We ran r²SCAN on r²SCAN+rVV10 geometries on the adsorbed product of the step InMe3 → InMe2* + Me* on pristine ruthenium (0001) substrate (coverage 0.99 per nm²) (remark: the product may have lower forms) and found that its work function Φ of the adsorbate/substrate system is 4.55 eV.